When Ti$_{2}$Nb$_{4}$Ni$_{5}$Ru (No. 107) is calculated with BEEF-vdW, the density of states within about 0.4 eV of the Fermi level is 0.998 states/eV per atom.
When chalcopyrite CuBS$_{2}$ (+1% [110] uniaxial strain) is calculated with r2SCAN, the energy relative to the unstrained cell is 0.792 meV/atom and the uniaxial stress, positive in tension is 1.794 GPa.
When OsOCl2 (Immm) is calculated with r²SCAN+D3(BJ) (remark: without LO-TO splitting), the top optical phonon is 860 cm⁻¹.
We ran rVV10 on Sb$_{3}$AsO$_{2}$S$_{4}$ (No. 8) (remark: doubtful) and found that its mean electron mass is 0.41 electron masses.